With r²SCAN molecular dynamics, we obtain for one impact of a neutral 75 eV Ar atom on Si(100)-2×1 fully covered by F-Si-Si-F dimers (normal incidence, aimed at a point 0.1 Å from the middle of the widest gap between the top atoms, trajectory passing 1.89 Å from a Si atom 1.2 Å below the top and 0.15 Å from a Si atom 2.5 Å below the top, slab at 0 K, depth measured down from the host's highest atom, negative above it) (remark: one trajectory, not a mean) a distance from the projectile to its nearest atom (at 0.7 fs) of 3.28 Å, a distance from the projectile to its nearest atom (at 4.1 fs) of 2.96 Å, a distance from the projectile to its nearest atom (at 7.5 fs) of 2.76 Å, a distance from the projectile to its nearest atom (at 10.9 fs) of 2.70 Å, a distance from the projectile to its nearest atom (at 14.4 fs) of 2.75 Å and a distance from the projectile to its nearest atom (at 17.8 fs) of 2.33 Å.